formula; symmetry; system; functional; remark; result; measured
WSnO4; Cmmm; (100) surface, 13.6 Å film; PBEsol; doubtful; γ_surf 0.42 J/m2; -
omega-Ti(112̄0) slab; -; 9.0 Å slab; PW91; -; WF 3.73 eV; Ti (P63/mmc): work function = 4.1 eV (polycrystal, preferred literature value)
MgZnHf₂O₆; R3, rhombohedral; -; PBE; -; E_f -2.93 eV/atom; -
C40 TaSi2; P6222; (0001) surface, 11.0 Å film; PBE; -; "average nearest-neighbor distance 2.598 Å; film thickness measured between the outermost atomic centers 9.009 Å; shortest interatomic contact 2.544 Å"; -